| Compound | Symmetry | Case | Functional | Remark | Result |
|---|---|---|---|---|---|
| In2Ir | I4/mcm, no. 140 | - | LDA (VWN) | doubtful | electronic DOS in a window of about ±0.2 eV centered on the Fermi energy 0.543 states/eV per atom |
| AuZr | P4/nmm, no. 129 | - | sX-LDA | - | electronic DOS in a window of about ±0.2 eV centered on the Fermi energy 0.487 states/eV per atom; average electron speed at the Fermi level 5.390 10⁵ m/s |
| InVO2 | R-3m | +1.5% shear strain between [0001] and [1-100] | HSE03 | - | electronic DOS in a window of about ±0.2 eV centered on the Fermi energy 0.042 states/eV per atom; spin polarization around the Fermi energy -21.17 %; highest spin magnetic moment among all atomic sites 1.668 Bohr magnetons; E_strain 0.391 meV per atom; shear stress τ 0.639 GPa |
| AlCoSi | P21/m, no. 11 | at a pressure of 6 GPa | LAK | - | electronic DOS in a window of about ±0.2 eV centered on the Fermi energy 0.438 states/eV per atom |